Simulation summary

| formula | case | method | remark | k_B T² d ln k/dT for the reaction from the adsorbed state at 250 °C [eV] | base-10 logarithm of the Arrhenius A factor for reaction from the adsorbed precursor state in s⁻¹ at 250 °C | log10 of the rate constant from the adsorbed state in s⁻¹ at 250 °C | lg of the reactive collision probability at the surface at 250 °C |
|---|---|---|---|---|---|---|---|
| methylated amorphous SiO2 (a model of SiOCH), with 2.8 Si-CH3 and 1.4 OH per nm², carrying the product of O-H* + Ru(C6H6)(chd) → O-Ru(C6H6)(chd·H)* | reaction Ru(C6H6)(chd·H)* + H2 → Ru(chd·H)(H2)* + C6H6 (with further changes of bonds), 1.45 nm² surface unit cell, gas-phase pressure of 10 Pa | transition-state theory on r²SCAN+rVV10 | not checked against measurements; a lower path may exist; one patch of a glass that a learned potential made; the slab may have a lower form | 1.15 | 12.2 | 1.2 | -11.9 |